[HSE06] tetragonal cesium lithium tungstate (I-4): calculated band gap = 6.23 eV
[LDA] orthorhombic As4Ga5P (Imm2): calculated band gap = 0.47 eV [observed: GaP0.2As0.8 (alloy, F-43m): band gap 1.65 eV (300 K, direct, electroreflectance)]